DFT results

## Zr2Ag (I4/mmm)
RPBE + Boltzmann transport with electron-phonon scattering results
remark: the same calculation in r2SCAN missed its lab check on Hall coefficients for a constant mean free path
low-field Hall coefficient R_0 for H ∥ a at T = 295 K: 4.50 ×10⁻¹⁰ m³/C
normal Hall coefficient at 295 K in a weak magnetic field parallel to c (negative for n-type conduction): 1.35 ×10⁻¹⁰ m³/C
ordinary ⟨R_H⟩ (295 K, B → 0, orientation average): 3.45 ×10⁻¹⁰ m³/C
Hall mobility μ_H limited by electron-phonon scattering (T = 295 K, from orientationally averaged quantities): 14 cm²/Vs

## Zn and Si co-doped wurtzite Al0.75Sc0.25N (4.17% and 4.17% of cation sites, respectively), zero stress, one Al32Sc12Si2Zn2N48 special quasirandom structure (SQS), single-domain
DFT (LDA) results
remark: not checked against measurements
piezoelectric stress constant e33: 2.44 C m⁻²
piezoelectric stress constant e31: -0.77 C m⁻²
piezoelectric stress constant e15: -0.31 C m⁻²
clamped-film piezoelectric coefficient e31,f: -2.18 C m⁻²

## (0001) face of beta-Si3N4 covered with 6.0 OH and 6.0 NH per nm², ordered monolayer of the silanetriol C12H28O3Si (O-H* + R-Si(OH)3 → O-Si(OH)2R* + H2O, R = dodecyl)
r2SCAN+rVV10 on rev-vdW-DF2 geometries results
remark: this kind of calculation missed its lab check; the silanes aren't cross-linked
packing density with the lower energy per molecule (2 vs. 4): 2.00 molecules/nm²

## N_O in amorphous In-Ga-Zn-O (In:Ga:Zn = 1:1:2), former O site (originally Zn/Zn/In/Zn neighbors at 1.93/2.01/2.08/2.11 Å), E_F at CB edge, vs. 1/2 N2 and 1/2 O2
DFT-HSE06 results
remark: a learned potential made the glass; not checked against measurements, and a related check on crystals missed; one site in one model
E^f (q = +1): 5.42 eV
E^f (q = -1): 4.07 eV

## the reaction CHCHCHCHCHC* → CHCHCH* + CHCHC* on N/Ti-terminated TiN(100)
RPBE//rev-vdW-DF2 results
remark: the saddle has no imaginary mode on a rigid slab
activation barrier relative to the adsorbed reactant: 2.12 eV

## amorphous SiO2 surface with an OH density of 4.1 nm⁻², reaction O-H* + HfCp(NMe2)3 → O-Hf(C5H5)(NMe2)2* + HNMe2 (HfCp(NMe2)3 = (cyclopentadienyl)tris(dimethylamido)hafnium) at a full inhibitor layer of (dimethylamino)trimethylsilane (bound by SiMe3(NMe2) + H* → SiC3H9* + C2H7N; 2.8 per nm²), 1.45 nm² surface unit cell
ωB97M-V//r2SCAN+rVV10 results
remark: not checked against measurements; a spectator ligand has slipped on or left its metal; one patch of a glass that a learned potential made; the slab has a lower form
ΔE, separated reactants → adsorbed products: 0.85 eV

## elementary step CH3CCH3* → CH3CCH2* + H* at the Ni/Si-terminated (111) surface of NiSi
rev-vdW-DF2 results
C-H bond length in the transition state (breaking bond): 1.52 Å
ν_imag of the transition state (magnitude, slab frozen): 865 1/cm
Q_ads^TS (Bader, net): -0.92 e
ΔZPE‡ (forward): -0.17 eV

## Ni3Bi2S2 (C2/m), r2SCAN structure, axes c < b < a
HSE06 + Boltzmann transport with a constant relaxation time results
remark: the same calculation in r2SCAN missed its lab check on Hall coefficients for a constant mean free path
ordinary ⟨R_H⟩ (295 K, B → 0, orientation average): 3.13 ×10⁻¹⁰ m³/C

## Mo(110) with adsorbed CH3CCC(CH3)O
detailed balance with unit sticking on optB88-vdW//rev-vdW-DF2 results
remark: the same calculation in rev-vdW-DF2 missed its lab check on binding energies
log10 k_des(200 °C) in s⁻¹: -30.8
log10 k_des(300 °C) in s⁻¹: -21.9
log10 k_des(400 °C) in s⁻¹: -15.7

## aqueous conversion of [Fe(NH3)4(H2O)2]²⁺ (octahedral, quintet) to [Fe(NH3)4(H2O)]²⁺ (trigonal bipyramidal, quintet), water in the balanced reaction taken as liquid
ωB97M-V/SMD//B3LYP-D4 with no outer waters results
remark: not checked against measurements; a species may have a lower form
ΔG° at 25 °C: 9.5 kJ/mol

## amorphous oxide with a metal composition of In:Ga:Zn = 4:2:3, Zn atom (bonded to 4 O; to 5 O without the defect; 2.25 Å from the defect) at an O vacancy holding one H (charge +1; as H on metal; the missing O was bonded to 2 In and 2 Zn; nearest metals In at 2.0 Å, Zn at 2.2 Å, In at 2.3 Å, Zn at 2.6 Å and In at 3.4 Å)
DFT-r2SCAN results
remark: such values missed their lab check; a learned potential made the glass; the sign means little, as η is near 1
C_Q(⁶⁷Zn): -12.2 MHz
EFG asymmetry parameter η: 0.97

## reaction RuCp2(g) + Al(C2H5)3(g) → RuAl(s) + 2 CpH(g) + 3 C2H4(g) + 1/2 H2(g)
ωB97M(2) with measured sublimation enthalpies and rev-vdW-DF2's formation energy of the solid results
remark: the same calculation in ωB97M-V missed its lab check
heat of reaction at 298 K (ΔH): 2.13 eV

## dissociative electron attachment to gas-phase Nb(SH)5 forming SH⁻ and Nb(SH)4
PBE0-D3(BJ)//ωB97X-D3(BJ) results
remark: not checked against measurements
minimum energy thermochemically required for the reaction at 0 K: -0.20 eV

## B substituting for one Co atom at a depth of 3.8 Å in Co/Si-terminated CoSi2(110)
rev-vdW-DF2 results
remark: this method missed its lab check on pure metals
E_sub (B from BH3(g) − 3/2 H2(g), Co to FM bulk Co): 0.61 eV

## underdense amorphous InGaZnO4 of density 5.24 g/cm³, O atom (bonded to 2 In and 1 Ga; 3.81 Å from the defect) at an O vacancy holding one H (charge +1; as H on metal; the missing O was bonded to 1 In, 1 Ga and 1 Zn; nearest metals Ga at 1.5 Å, Zn at 2.4 Å, In at 3.3 Å, Zn at 3.4 Å and Zn at 3.4 Å)
LAK on r2SCAN geometries results
remark: such values missed their lab check; a learned potential made the glass
C_Q (e²qQ/h) of ¹⁷O: 5.08 MHz

## (11-20) facet of α-AlF3, reaction Al* + 3 F* + 2 Sn(acac)2(g) → Al vacancy + AlF(acac)2(g) + 2 SnF(acac)(g) at a top Al atom (originally bonded to 5 F), surface unit cell of 1.39 nm²
ωB97M-V//r2SCAN+rVV10 results
remark: r2SCAN+rVV10 missed its lab check on which materials etch
overall reaction energy per removed atom: 2.58 eV

## V_O with 2 added H near the a-SiO2/a-InGaZnO4 interface, 0.7 Å from interface 2 on the amorphous InGaZnO4 side
DFT-HSE06 results
remark: one site in one model; a lower structure may be missing; the passivant doesn't stay bonded at the defect; binding against interstitial H probably comes from the glass's unlike sites, not an attraction; includes a wider rearrangement of the stack; an unsure charge correction; its depth differs with its charge; not checked against measurements
binding energy (positive if bound) relative to 2 separate atoms of interstitial H 4.1 Å into the amorphous SiO2, Fermi level at mid-gap of amorphous InGaZnO4: 1.42 eV

## F_O in amorphous In-Ga-Zn-O (In:Ga:Zn = 5:1:6), charge +1, as a fluoride ion, with F bonded to Zn at 2.00 Å, In at 2.19 Å, Zn at 2.19 Å, Zn at 2.46 Å
DFT-r2SCAN results
remark: a learned potential made the glass
wavenumber of the highest harmonic normal mode of the defect in a frozen host: 416 1/cm
net atomic charge of that F from Bader analysis: -0.80 e

## the aqueous cleavage of the Zn-O bond of Zn(OH)(H2O)2-OIn(OH)2(H2O) (a cluster model of an oxide of In, Ga, Zn or Sn, such as IGZO or ITO) by HF with H3O⁺, 3 further explicit waters, etchant at 1 mol/L, its parts already together, a path on which the metal first binds the new group
ωB97M-V/SMD//B3LYP-D4 results
remark: this method missed its lab check; the metal has fewer neighbors than in many solids, so may react far more easily than its film; the metal may hold too few waters; ωB97M-V's barriers on metals are below measured ones; forms with a further bridge, which can be much lower, were left out
gas-phase ΔE_el part of the activation Gibbs energy at 25 °C: 3.9 kJ/mol
continuum solvation component of the Gibbs free energy barrier at 25 °C: 41.2 kJ/mol
ZPE contribution to ΔG‡ at 25 °C: -2.6 kJ/mol
thermal enthalpy contribution to the Gibbs free energy of activation at 25 °C: 1.3 kJ/mol
entropic barrier −TΔS‡ at 25 °C: -4.2 kJ/mol

## monoclinic P21/c ZrO2 with 6.25% cation-site B doping and 1.56% of O sites vacant for charge compensation, fully relaxed, single Zr30B2O63 SQS
DFT-HSE06 results
remark: not checked against measurements
shortest pseudocubic lattice parameter: 5.149 Å
intermediate pseudocubic lattice parameter: 5.166 Å
longest pseudocubic lattice constant: 5.338 Å

## bare Cu(111), surface Cu atom (bonded to 9 Cu, and to C of the adsorbate; 0.1 Å above the adsorbate-free surface's top heavy atom; one of 3 alike) beside intact adsorbed CH3, coverage 1.14 per nm²
PBEsol ΔSCF on r2SCAN+rVV10 geometries results
copper 2p3/2 electron binding energy below the Fermi level after calibration against a single experimental peak: 932.66 eV
ΔBE(Cu 2p3/2) vs. the substrate peak: -0.15 eV

## CaAg2Ge2 (I4/mmm)
RPBE results
remark: not checked against measurements
ballistic conductance per unit area across the (001) plane: 0.576 ×10¹⁵ S/m²
ballistic conductance per unit area across the (100) plane: 0.408 ×10¹⁵ S/m²
ballistic conductance per unit area across the (110) plane: 0.424 ×10¹⁵ S/m²
ballistic conductance per unit area across the (101) plane: 0.438 ×10¹⁵ S/m²
ballistic conductance per unit area across the (111) plane: 0.429 ×10¹⁵ S/m²
⟨G/A⟩ in the ballistic limit, averaged over all plane normals: 0.472 ×10¹⁵ S/m²

## amorphous In-Ga-Zn oxide (In:Ga:Zn = 3:1:2), Zn atom (bonded to 4 O at 1.93 to 2.02 Å), defect-free, quenched sample 6
HSE06 on r2SCAN geometries results
remark: such values missed their lab check; a learned potential made the glass
C_Q(⁶⁷Zn): 15.5 MHz

## L10 PtCd
PBEsol + Boltzmann transport results
remark: the same calculation in r2SCAN missed its lab check
ρ_a(373 K), phonon-limited: 5.45 μΩ·cm
c-axis phonon-limited resistivity at 373 K: 3.21 μΩ·cm
direction-averaged phonon-limited resistivity at 373 K: 4.42 μΩ·cm

## bcc Mo(110) / C11b Re2Al(103) junction, from bottom to top, 6:2 cell coincidence, strain no more than 2.8%, close-packed rows aligned
PBEsol + Landauer transport results
remark: the same calculation in r2SCAN missed its lab check on sharp joins of pure metals; an idealized interface
resistance-area product: 1.72 fΩ m²
average probability that an electron coming from the lower Mo is reflected: 72.7 %
R̄ for electrons incident from the upper Re2Al: 44.1 %
G/A (Landauer): 0.3398 ×10¹⁵ S/m²

## elementary step *SiH3N(C(CH3)(NCH(CH3)2))(CH(CH3)2) → *SiH2N(C(CH3)(NCH(CH3)2))(CH(CH3)2) + *H on δ-Ni2Si(100) (Ni-terminated, axes b < a < c)
RPBE//rev-vdW-DF2 results
remark: it probably has a faster way to split; the top lies below the separated reactants or products
activation barrier relative to the adsorbed reactant: -0.10 eV
transition-state energy relative to the gas-phase reactant: -0.79 eV

## Ti_1 on clean InP(110), with any surface reaction taken into account
HSE06+D3(BJ)//r2SCAN+rVV10 results
remark: the same calculation in r2SCAN+rVV10 missed its lab check; it reacts with the surface, and a lower structure may well be missing
atomic binding energy to the surface, referenced to the atom in vacuum (positive if bound): 4.21 eV

## an isolated pair of neutral Co and Cs atoms, lowest electronic state found, positive if the Cs end is positive
scalar-relativistic r2SCAN results
dipole moment at a separation of 0.7 Å: -2.80 D
dipole moment at a separation of 0.8 Å: 0.59 D
dipole moment at a separation of 0.9 Å: 2.02 D
dipole moment at a separation of 1 Å: 1.40 D
dipole moment at a separation of 1.1 Å: 0.20 D
dipole moment at a separation of 1.2 Å: -0.43 D

## Si(110):H, one H on each top Si atom, after substituting Br for 2.4 H per nm², surface unit cell of 1.25 nm²
r2SCAN+rVV10 results
average Bader charge on added Br atoms coordinated to 1 Si: -0.69 e
mean bonded Br-Si interatomic distance, added Br attached to 1 Si: 2.256 Å

## O interstitial in amorphous In-Ga-O (In:Ga = 2:1), averaged over sites, E_F = CBM, ½O2 reference
HISS results
remark: a learned potential made the glass; not checked against measurements, and a related check on crystals missed
E^f (q = 0): 0.91 eV
E^f (q = -2): -1.58 eV

## surface step CH2CHCO* + O* → CHCHCO* + OH* on the (0001) face of cobalt
RPBE//rev-vdW-DF2 results
remark: not checked against measurements
reaction energy relative to isolated adsorbed species, without coadsorbate interactions: 0.18 eV

## OH-terminated amorphous Al2O3 (7.2 OH nm⁻²), O atom (bonded to H and C; donating an H bond to O) of intact adsorbed EtCOOH, surface coverage 0.90 nm⁻²
HSE06 ΔSCF on r2SCAN+rVV10 geometries results
remark: one small patch, and a learned potential made the glass; the surface is metastable, as it has a lower form
E_B(O 1s) (adsorbate-free surface E_vac = 0, calibrated to one experimental line): 539.09 eV
ΔBE(O 1s) vs. the substrate peak: 3.10 eV